First-principles data

At the r²SCAN+rVV10 level, RbGdZnTe3 (space group Cmcm) shows an absolute value of the spin moment μS at the Gd site (SOC included) of 6.99 μB.
At the HSE06 level, RbTlMn2Br8 (space group P-3, trigonal) shows a calculated smallest direct gap of 1.75 eV and a calculated band gap including spin-orbit coupling of 1.67 eV.
At the r2SCAN level, CaZnO2 (space group P3121, trigonal) shows a Vzz at the Ca nucleus of 4.13 ×10²¹ V/m², a Ca quadrupolar asymmetry parameter ηQ of 0.65, a magnitude of CQ(Ca) of 4.07 MHz, a position of the highest-frequency peak in the calcium NQR spectrum of 0.834 MHz, a Vzz at the Zn nucleus of -5.47 ×10²¹ V/m² and a Zn quadrupolar asymmetry parameter ηQ of 0.64.
According to r2SCAN, Sc2Rh3Ir3 (space group Pmmm, orthorhombic) has an interband contribution to ε2 at 0.5 eV of 39, an interband contribution to ε2 at 0.75 eV of 46, an interband contribution to ε2 at 1 eV of 79, an interband contribution to ε2 at 1.25 eV of 71, an interband contribution to ε2 at 1.5 eV of 52 and an interband contribution to ε2 at 2 eV of 27.
At the r2SCAN level, CaCd2 (space group Imma, orthorhombic) shows an elastic shear modulus of 16.4 GPa, an elastic modulus of 43.5 GPa, a Poisson's ratio σ of 0.33, a crystallographic density Dx of 5.62 g/cm^3, a K of 41.1 GPa and an AU of 0.85.
According to r2SCAN, LaY2Mg3Ir3 (space group Amm2) has a resistivity–mean free path product along the worst axis of 25.6 ×10⁻¹⁶ Ω m².
At the r2SCAN level, Ca3Pd3Cu (space group Cmcm, orthorhombic) shows a ⟨V_Bader⟩(Ca) of 14.6 Å3, a ⟨V_Bader⟩(Pd) of 28.9 Å3 and a ⟨V_Bader⟩(Cu) of 19.9 Å3.
According to r2SCAN, Y4GaSi3 (space group Pmm2) has a magnetization of 0.006 T and a spin polarization at the Fermi level of 4 %.